When the DMAS precursor on a clean ZrN(100) surface (adsorbed without dissociation, 0.73/nm²) is calculated with rev-vdW-DF2, the shortest Si(adsorbate)-N(surface) bond length is 1.76 Å.